DFT results

crystal & space group & system & functional & remark & result \\
\hline
Ta2NbAl9 & I4/mmm & neutral Al-on-Nb antisite, 48-atom cell & AM05 & - & DOS near E_F (about ±0.4 eV) 0.273 states/eV per atom \\
K₂NbCl₂Br₄ (001) surface & C2/m & slab thickness = 5.9 Å & LDA & doubtful & work function Φ 4.5 eV \\
Ba2MgRuO6 & Fm-3m & Mn substituting for Ru, 1 in 4 & PBEsol & not the ground state & DOS near E_F (about ±0.4 eV) 0.446 states/eV per atom; spin polarization P close to the Fermi level 50.53 %; net magnetic moment of the simulation cell (spin only) 6.669 μB; maximum atom-resolved spin moment 1.850 μB \\
ScRhPtSn & I-4m2 & Fe substituting for Rh, 1 in 8 & r2SCAN+rVV10 & - & DOS near E_F (about ±0.4 eV) 0.402 states/eV per atom \\
Fe2Ga2S5 & P63/mmc & - & r2SCAN & not the ground state & DOS near E_F (about ±0.4 eV) 0.485 states/eV per atom; spin polarization P close to the Fermi level -95.50 %; maximum atom-resolved spin moment 3.547 μB \\
Ta₆WMo₅ & Immm & - & PBEsol & - & incompressibility 250 GPa \\
ordered Ga₀.₇₅Al₀.₂₅P₀.₇₅Sb₀.₂₅ (112̄0) surface & R3m & slab thickness = 4.0 Å & r2SCAN+D4 & - & computed lowest direct band-gap energy E_dir 2.160 eV \\
Hf₂VPtSe₆Te₂ & Pm & - & optB88-vdW & - & DOS near E_F (about ±0.4 eV) 0.402 states/eV per atom; spin polarization P close to the Fermi level 56.81 %; maximum atom-resolved spin moment 1.512 μB \\